First-principles data

With r2SCAN+rVV10, we obtain for cubic intermetallic Mg4Au4Cd3Ga in P-43m (remark: doubtful: it includes the strain energy of another functional's geometry) a formation enthalpy of -0.33 eV per atom.

Calculations on tetragonal intermetallic SrCuBi in I41md with mBEEF (remark: doubtful: it includes the strain energy of another functional's geometry) yield a formation enthalpy of -0.59 eV per atom.

With DFT-LDA, we obtain for cubic intermetallic NbCoCuAl in F-43m a formation enthalpy of -0.33 eV per atom.

With HSE, we obtain for tetragonal intermetallic TiGaAl in P4/nmm (remark: doubtful: it includes the strain energy of another functional's geometry) a formation enthalpy of -0.35 eV per atom.

With DFT-LDA, we obtain for hexagonal SbTeCl in P63mc a formation enthalpy of -0.54 eV per atom.

Calculations on Sr2Ag in Pnnm with AM05 (remark: doubtful: it includes the strain energy of another functional's geometry) yield a formation enthalpy of -0.09 eV per atom.

Calculations on orthorhombic barium strontium indium nitride (BaSrIn2N2) in Imma with GGA-PBEsol yield a formation enthalpy of -0.46 eV per atom.

Calculations on Mg4VPAs6 in Cm with WC (remark: doubtful: it includes the strain energy of another functional's geometry) yield a formation enthalpy of -0.18 eV per atom.

With SG4, we obtain for monoclinic NaRbSb2S4 in C2 a formation enthalpy of -0.62 eV per atom.

Calculations on tetragonal La3Si2N3O4 in I-4m2 with GGA-PBEsol yield a formation enthalpy of -2.33 eV per atom.

Calculations on rhombohedral magnesium gallium hafnium oxide (MgGa2HfO6) in R3 with GGA-PBEsol yield a formation enthalpy of -2.53 eV per atom.

With HSE, we obtain for tetragonal lead cadmium selenide (PbCdSe2) in P4/nmm a formation enthalpy of -0.59 eV per atom.